monoclinic MoHfAs4 (Cm) / PET-OMat-S (machine-learned potential) / E_form: -0.44 eV per atom